First-principles data

Task: estimate the r²SCAN result for Ga_Cu in Ti2Pt2NiCuAl2 in P-4m2, #115 (site fraction 1/4).
Answer: substitution energy 0.33 eV

Task: estimate the PBEsol+DMFT result for Mn2Co2Ni5 in C2/m.
Answer: largest lasting moment of a d shell in the paramagnet 3.449 μB and largest instantaneous moment of a d shell 3.633 μB

Q: What does BEEF-vdW give for Va_Pt[0] (site 2 of 3) in SnPt3Se8 in P2/m, #10 (24-atom supercell, elemental reference states) (remark: doubtful: it includes the strain energy of another functional's geometry)?
A: The formation energy is 2.99 eV.

Task: estimate the r²SCAN result for Sn_Ge in CoNiGe4 in Fmmm, #69 (site fraction 1/16).
Answer: substitution energy 0.35 eV

Task: estimate the HISS+SOC result for a (110)-oriented Ge3C2 surface in Imm2, #44 (slab thickness = 8.1 Å) (remark: doubtful: this k-mesh is coarse for a metal).
Answer: ionization energy 5.02 eV

Task: estimate the PBEsol result for Va_Te[0] (site 3 of 4) in CdZn5Te6 in R3, #146 (24-atom supercell, elemental reference states).
Answer: formation energy 3.09 eV

Q: What does HISS give for Va_Ni[0] (next to 6 Fe and 6 Ni) in Fe3PtNi4 in R-3m, #166 (32-atom supercell) (remark: doubtful: the run may have ended in a false, metastable or unconverged electronic or spin state)?
A: The density of states within about 0.4 eV of the Fermi level is 0.237 states/eV per atom, the spin polarisation near the Fermi level is -23.50 %, the net spin moment of the cell is 52.78 μB and the largest spin moment on one atom is 3.385 μB.

Q: What does BEEF-vdW give for the (11-20) surface of TiCo2P2 in P-3m1 (3.6 Å film) (remark: doubtful: the result may owe much to the strain of another method's geometry)?
A: The magnetic moment is 0.54 μB per atom.

Q: What does r²SCAN give for Cs3Cl2Br in P-3m1?
A: The theoretical smallest direct gap is 5.085 eV.

Q: What does HSE06 give for a (001)-oriented AlSn4 surface in Ccce, #68 (slab thickness = 13.2 Å)?
A: The work function is 4.29 eV.

Q: What does mBEEF give for Pb substituting for In in La3RhPt2In3 in P31m (1 in 9) (remark: doubtful: it includes the strain energy of another functional's geometry)?
A: The substitution energy is 0.07 eV.

Q: What does HSE06 give for I_Se (site 1 of 3) in BaYBSe4 in P2_1/m, #11 (site fraction 1/16)?
A: The lattice constant a is 6.561 Å, the lattice constant b is 6.732 Å, the lattice constant c is 8.718 Å, the mean distance from the doped site to its nearest neighbour is 3.120 Å and the change in volume per atom is 2.229 %.

Q: What does r²SCAN give for Zn substituting for Sn (site 3 of 3) in Au5InSn6 in P-3m1 (1 in 18) (remark: doubtful: it includes the strain energy of another functional's geometry)?
A: The substitution energy is 0.04 eV.

Task: estimate the r²SCAN result for Y_Cr in Cr in Im-3m, #229 (site fraction 1/32).
Answer: lattice constant a 2.862 Å, mean distance from the doped site to its 8 nearest neighbours 2.607 Å and change in volume per atom 3.455 %

Q: What does r²SCAN give for Tl2CrF6 in P-3m1?
A: The formation energy is -2.48 eV per atom.

Q: What does optB86b-vdW give for Pb substituting for Ge in LaIr2GeP in Cmme (1 in 6)?
A: The density of states within about 0.4 eV of the Fermi level is 0.569 states/eV per atom.